r2SCAN+rVV10 predicts that MgSc2Te4 [R-3m, No. 166] (element: Te) has an energy to create one tellurium vacancy on a crystal facet of 3.55 eV.

r2SCAN+D4 predicts that Al4SbSiTe3 [C2/m, No. 12] has an energy to create one tellurium vacancy on a crystal facet of 3.26 eV.

r2SCAN+rVV10 gives HgCd7Te8 [F-43m, No. 216] an energy to create one tellurium vacancy on a crystal facet of 1.51 eV.

r2SCAN+rVV10 gives CaLu2Te4 [R-3m, No. 166] (element: Te) an energy to create one tellurium vacancy on a crystal facet of 3.95 eV.